Simulation summary

According to ωB97M-V without VV10//ωB97X-D3(BJ), gaseous BH2 (name: boron dihydride) (remark: not checked against measurements) has an average static electronic dipole polarizability of 3.15 Å^3.
According to RPBE on rescaled rev-vdW-DF2 geometries, Mo(100) with one Mo atom 4.6 Å below the surface replaced by Ta (remark: the same calculation in rev-vdW-DF2 missed its lab check on pure metals) has an energy to replace one molybdenum atom with tantalum using the elemental solids as reservoirs of -0.32 eV.
At the HSE06 level, a Si atom (bonded to 4 Si at 2.32 to 2.40 Å; 1.2 Å into the Si from the interface) in a stack of atomistic model 2 of SiO2 on the (001) surface of silicon (remark: one small model of the interface) shows a ground-state intrinsic atomic orbital (IAO) charge on the silicon atom of -0.13 e.
At the LAK on r²SCAN geometries level, an O atom (neighbours In at 2.12 Å (which has 6 O), In at 2.15 Å (4 O), In at 2.16 Å (5 O), In at 2.27 Å (6 O); 2.86 Å from the defect) at an O vacancy (charge +1; the missing O was bonded to 2 In and 1 Zn; nearest metals In at 2.0 Å, Zn at 2.1 Å, In at 2.2 Å, Ga at 3.5 Å and In at 3.5 Å) in a-In–Ga–Zn–O with cation ratio In:Ga:Zn = 4:2:3 (remark: not checked against measurements; a learned potential made the glass; it may ionize in a larger cell; this form is never the stable one in HSE06) shows a ¹⁷O isotropic hyperfine coupling constant of -57.8 MHz, a ¹⁷O hyperfine principal value (smallest in magnitude) of -51.2 MHz, a principal value of A(¹⁷O) with the second-largest magnitude of -51.5 MHz and a largest-magnitude ¹⁷O A-tensor principal component of -70.5 MHz.
At the rev-vdW-DF2 level, the reaction HMe-amd* → Me-amd* + H* on Ir(111) (HMe-amd: N,N'-dimethylacetamidine, Me-amd: N,N'-dimethylacetamidinate) (remark: not checked against measurements) shows an energy change of the surface reaction, each species adsorbed on its own of -0.14 eV.
At the B3LYP-D4/C-PCM level, the first intermediate in the aqueous cleavage of the Si-Si bond of SiH(OSiH3)2-SiH3 (a cluster model of silicon's native oxide) by F⁻ (3 further explicit waters, etchant at 1 mol/L, associative path; at this point: adduct) shows a Si-Si bond distance (bond to the leaving group) of 2.357 Å, an interatomic distance between Si and F in the new bond of 1.840 Å and a ∠(new ligand–central atom–leaving group) of 86 degrees.
According to harmonic transition-state theory on optB88-vdW//rev-vdW-DF2, the reaction C2H5* → C2H4* + H* on Al-terminated θ-CuAl2(001) precovered with 10.9 O per nm² (1.46 nm² cell) (remark: the same calculation in rev-vdW-DF2 missed its lab check on clean surfaces' barriers; the surface itself rearranges; the layer rearranges into a higher form than its reference, and a lower one may exist; the layer has a lower arrangement that the search missed; may include a further rebuilding of the surface) has a base-10 logarithm of the per-site reverse rate constant in s⁻¹ at 300 °C and unit coverages of 9.0.
According to transition-state theory on rev-vdW-DF2//r²SCAN+rVV10, the reaction [C4H9S]* + RuCp2 → C5H5* + [C4H9S]Ru(C5H5) (RuCp2 = bis(cyclopentadienyl)ruthenium) at a full inhibitor layer of butanethiol (bound by BuSH → C4H9S* + ½ H2; 5.6 per nm²) on bare TiN(100) surface (10 Pa gas pressure, 1.78 nm² cell) (remark: not checked against measurements; from a constrained structure, not a true saddle; the final products' energy is unknown; the reference layer relaxed to a lower form; with estimated vibrations) has a common logarithm of the net per-site reaction rate in s⁻¹ at 150 °C, competition from other reactions ignored of -80.4, a common logarithm of the net per-site reaction rate in s⁻¹ at 250 °C, competition from other reactions ignored of -65.0 and a common logarithm of the net per-site reaction rate in s⁻¹ at 350 °C, competition from other reactions ignored of -54.5.
At the PBEsol on r²SCAN geometries level, one impact of a neutral 5 eV Ar atom on (0001) face of graphite (angle to normal: 45°, impact parameters: 1.42 Å and 0.43 Å (two top-layer C atoms), slab temperature: 0 K, time: at max. force on projectile) (remark: not checked against measurements; one trajectory, not a mean) shows a P.E. w.r.t. the resting slab and a non-interacting projectile of 1.59 eV.
According to r²SCAN on r²SCAN+rVV10 geometries, a free-standing HfO2 slab (parent phase: polar orthorhombic Pca21, orientation: (100), cation layers: 4) (polar axis along c, in-plane lattice parameters relaxed, areas refer to the as-cut cell, clean surfaces) (remark: not checked against measurements) has a parent bulk phase energy with the monoclinic (P21/c) bulk set to zero of 61.7 meV per cation.
According to rev-vdW-DF2//r²SCAN+rVV10, the reaction O-H* + HfCl4 → O-HfCl3* + HCl at a full inhibitor layer of acetic acid (bound by AcOH + OH* → C2H3O2* + H2O; 5.4 per nm²), less one molecule per cell, on a-Al2O3 (7.2 OH/nm²) (lateral cell area: 1.11 nm²) (remark: not checked against measurements; one patch of a glass that a learned potential made; the reference layer relaxed to a lower form; the slab has a lower form) has a TS energy relative to separated reactants of 0.48 eV, an E_TS − E_IS, with the adsorbed state as initial state (IS) of 1.91 eV, an inhibitor-induced shift in transition-state energy (inhibited minus uninhibited surface, each at its best site) of 1.80 eV and an energy of the separated products relative to the separated reactants of -0.12 eV.
According to PBEsol ΔSCF on r²SCAN+rVV10 geometries, a surface W atom (bonded to H and 10 W, and to C of the adsorbate; level with the adsorbate-free surface's top heavy atom; one of 4 alike) beside reacted HfCp2Me2 (split into C10H10Hf (on W) and 2 × CH3 (on W)) on bare W(110) surface (adsorption density 0.88 nm⁻²) (remark: its lab check passed, but had no case like this; other products may be lower) has a binding energy of the W 4f7/2 photoemission line (zero at the Fermi level, calibrated using one measured line) of 31.22 eV and an E_B(W 4f7/2) − E_B(substrate W 4f7/2) of -0.17 eV.
At the CCSD(T)//ωB97X-D3(BJ) level, the polar dissociation of an isolated RhCl(OH) molecule to Rh(OH)⁺ and Cl⁻ by electron impact (remark: not checked against measurements; a ground state's spin is unsure) shows a thermodynamic energy threshold E_thr at 0 K of 8.37 eV.
At the r2SCAN level, a free-standing (111) slab, 3.01 nm thick, of ruthenium aluminide (RuAl) (Pm-3m, #221) (thickness 35 atomic layers, two Al-terminated surfaces, T = 300 K, I ∥ [10-1]) (remark: not checked against measurements) shows a ballistic electrical conductance per unit transverse length of 34.7 G₀/nm, a ballistic conductance per unit cross-sectional area of 0.892 ×10¹⁵ S/m², a specific ballistic conductance (G/A) divided by its bulk value of 0.656 and a conductivity relative to bulk at the same constant relaxation time of 0.415.
At the PBE0-D3(BJ) level, the gas-phase reaction Mo(OMe)4 → MoH(OMe)3 + HCHO (remark: a ground state's spin is unsure) shows an absolute value of the TS imaginary frequency of 832 cm⁻¹, a breaking C-H bond length in the transition state of 1.539 Å, a breaking Mo-O bond length in the transition state of 2.037 Å and a forming Mo-H bond length in the transition state of 1.705 Å.
At the ωB97M-V/SMD//B3LYP-D4 level, the aqueous oxidation of the Si-H bond of SiH(SiH3)2-H (a cluster model of silicon) by H2O2 with HCl (3 more explicit waters, c(etchant) = 1 mol/L, etchant preassembled, oxidation in one step) (remark: this method missed its lab check; probably too high, as this functional overestimates saddles with a long O-O bond) shows a gas-phase electronic component of the free-energy barrier at 25 °C of 64.9 kJ mol⁻¹, a continuum solvation contribution to the Gibbs energy of activation at 25 °C of 32.9 kJ mol⁻¹, a ZPE contribution to ΔG‡ at 25 °C of -6.0 kJ mol⁻¹, a thermal enthalpy correction to ΔG‡ (excluding ZPE) at 25 °C of 2.7 kJ mol⁻¹ and a −TΔ‡S (25 °C) of 45.8 kJ mol⁻¹.
According to r2SCAN, the Mg_{Ti}-V_{O} associate in anatase titanium dioxide (most favourable atomic arrangement for each defect charge) (remark: not checked against measurements) has a lowest principal elastic dipole moment at charge 0 (positive sign: defect expands the lattice) of 2.8 eV, a middle principal value of the elastic dipole tensor P_ij at q = 0 (positive = expands the crystal) of 4.9 eV and a maximum eigenvalue of the elastic dipole tensor P_ij for q = 0 (positive = expansive) of 8.7 eV.
At the HSE06 on r²SCAN geometries level, an O atom (neighbours Zn at 1.95 Å (which has 4 O), Zn at 1.99 Å (4 O), In at 2.18 Å (5 O), In at 2.40 Å (5 O); 2.5 Å from the defect) at interstitial H (charge 0; as H on metal; nearest metals Zn at 1.7 Å, Zn at 1.7 Å, Ga at 2.7 Å, Zn at 3.1 Å and In at 3.2 Å) in amorphous In-Ga-Zn oxide (In:Ga:Zn = 1:1:2) (remark: a learned potential made the glass; the structure isn't a minimum in HSE06; this form is never the stable one in HSE06) shows an atomic s spin population ρ_s in the PAW sphere of 0.003 electrons and a p spin population ρ_p inside the atom's PAW sphere of 0.093 electrons.
According to ωB97M-V//ωB97X-D3(BJ), the gas-phase dissociative ionization e⁻ + Sc(SH)3 → Sc(SH)2⁺ + SH + 2 e⁻ (remark: not checked against measurements) has a thermodynamic energy threshold E_thr at 0 K of 10.64 eV.
According to TASK, an N vacancy near the interface of Si3N4 on the polar faces of GaN (interface 1 between GaN (Ga face, (0001)) and amorphous Si3N4, 1.2 Å into the Si3N4, mixed site with 1 Ga and 2 Si neighbours) (remark: one site in one model; the same calculation in HSE06 missed its lab check) has a disproportionation energy U_eff for 2 D^q → D^(q+1) + D^(q−1), q = +2 of -0.64 eV, a disproportionation energy U_eff for 2 D^q → D^(q+1) + D^(q−1), q = +1 of 2.40 eV and a disproportionation energy U_eff for 2 D^q → D^(q+1) + D^(q−1), q = 0 of 0.09 eV.
At the r²SCAN+rVV10 level, a single Mo adatom on the Mo/Co(0001) surface alloy with 25% Mo in the top layer (remark: this method missed its lab check on metal adatoms; the added element's arrangement is assumed) shows an adatom adsorption energy, E_ads = E(slab+atom) − E(slab) − E(atom) of -4.002 eV.
According to transition-state theory on HSE06-D3(BJ)//r²SCAN+rVV10, the reaction O-Si(nPr)Cl2* + H → O-SiCl2* + C3H8 (ligand's removal by a hydrogen atom; following O-H* + Si(nPr)Cl3 → O-Si(nPr)Cl2* + HCl; the grafted Si is bonded to one O of the surface) on α-cristobalite SiO2(101) with single silanols (one OH per surface Si) at 4.9 per nm² (1.63 nm² slab cell) (remark: not checked against measurements) has a log₁₀ of the rate of crossing the barrier from the gas, per free site, in s⁻¹, at p = 1 Torr and T = 100 °C of -10.5, a log₁₀ of the rate of crossing the barrier from the gas, per free site, in s⁻¹, at p = 1 Torr and T = 200 °C of -7.1, a log₁₀ of the rate of crossing the barrier from the gas, per free site, in s⁻¹, at p = 1 Torr and T = 300 °C of -4.9 and a log₁₀ of the rate of crossing the barrier from the gas, per free site, in s⁻¹, at p = 1 Torr and T = 400 °C of -3.4.
According to PBEsol, wurtzite-type Al0.75Sc0.25N with yttrium substituted on 16.7% of the cation sites (film orientation (0001), +3% biaxial strain, Al28Sc12Y8N48 simulation cell, one quasi-random structure) (remark: not checked against measurements) has an a-axis lattice constant of 3.459 Å and a unit-cell edge c of 4.784 Å.
According to LAK with a full core hole on r²SCAN geometries, an O atom (neighbours Ga at 1.87 Å (which has 5 O), Ga at 1.88 Å (5 O), In at 2.35 Å (6 O)) in amorphous indium-gallium oxide (3:1 In:Ga) (quenched structure 1, no defects, broadening of 1 eV, energy axis shifted so the ZnO peak matches experiment) (remark: such values missed their lab check; a learned potential made the glass) has a X-ray absorption onset E_onset at the O K edge (0.25 Mb criterion) of 532.13 eV, a normalized first moment of the O K-edge XAS spectrum over 528–548 eV of 538.84 eV, an O K-edge XANES peak energy (peak 1 of 4) of 534.0 eV, a hν at the 2nd of 4 O K-edge absorption maxima of 538.0 eV, a photon energy at the 3rd of 4 O K-edge absorption maxima of 540.4 eV and an O K-edge NEXAFS peak position (4th of 4) of 545.1 eV.
At the PBEsol + Boltzmann transport with a constant mean free path level, Hf5Sn4 (P6_3/mcm, #193) (r2SCAN-relaxed structure) (remark: not checked against measurements) shows a transverse orbital magnetoresistance Δρ/ρ at Bλ = 100 T nm (averaged over three axes) of 4.9 %, a transverse orbital magnetoresistance Δρ/ρ at Bλ = 1000 T nm (averaged over three axes) of 91 %, an orbital Δρ_∥/ρ_0 averaged over three axes at Bℓ = 100 T·nm of 2.2 % and an orbital Δρ_∥/ρ_0 averaged over three axes at Bℓ = 1000 T·nm of 28 %.
At the optB88-vdW//rev-vdW-DF2 level, *Rh(C2H4) → *Rh + *C2H4 on Rh(211) (remark: the same calculation in rev-vdW-DF2 missed its lab check; the saddle is mainly another motion than the bond's breaking) shows a transition-state energy relative to the adsorbed reactant of 0.52 eV.
At the HSE06 level, a pristine Si–O bond near the a-SiO2/a-InGaZnO4 interface (structural model 2) (0.8 Å into the amorphous SiO2 from interface 2, total charge 0, reaction: Si-O + H2 → Si-H + H-O) (remark: one path at one site in one model; an end point may not be fully relaxed; the path dips below its start; not checked against measurements) shows a reaction energy (negative = exothermic) of 1.34 eV.
According to r2SCAN, a free-standing wire, 0.87 nm across and running along [10-10], of osmium (Os) (P6_3/mmc, #194) (periodic cell of 20 atoms, current parallel to the wire, at 300 K) (remark: not checked against measurements; magnetic here, unlike the bulk, perhaps spuriously; functionals differ widely on its moments) has a ballistic conductance at -0.2 eV relative to the Fermi level of 5.11 G₀, a ballistic conductance at -0.1 eV relative to the Fermi level of 4.93 G₀, a ballistic conductance at +0.1 eV relative to the Fermi level of 4.55 G₀ and a ballistic conductance at +0.2 eV relative to the Fermi level of 5.15 G₀.
According to LDA, t-HfO2:Eu (P42/nmc) with 6.25% Eu on the cation sublattice and 1.56% charge-compensating V_O on the O sublattice (zero pressure, one Hf30Eu2O63 SQS) (remark: not checked against measurements; the tetragonal cell is distorted, and is tetragonal only on average; the cell is held, and may deform if free) has an ε_∞ (mean) of 5.15.
At the scalar-relativistic r²SCAN level, the selenium–tellurium neutral-atom pair in isolation (lowest of the calculated electronic states) shows a HOMO level at 2.2 Å separation of -5.52 eV.
At the HSE06 level, ordinary Al–O bond in the vicinity of the interface of amorphous Al2O3 on amorphous InGaZnO4 (0.1 Å into the amorphous InGaZnO4 from interface 1, total charge 0, reaction: Al-O + H2 → Al-H + H-O) (remark: one path at one site in one model; the bonds that change differ from those named; a doubtful saddle; no saddle lies above both ends; not checked against measurements) shows an E_a (forward) of 1.58 eV and a reverse activation energy of 0.00 eV.
At the r²SCAN on r²SCAN+rVV10 geometries level, a vacant O site at the 180° domain wall lying in the (100) plane of the polar o-phase (Pca2₁) of Hf0.5Zr0.5O2 (with the tetragonal pattern reversed and the polar layers in register, cations ordered in planes that alternate along c, charge 0, defect at (0.25, 0.75, 0.25) of the non-polar parent's cell, 3-fold O site, one defect per 51 Å² of wall, wall moving with oxygen crossing the cation plane) (remark: not checked against measurements) shows an energy barrier for moving the defect-free domain wall over the same wall area of 0.105 eV.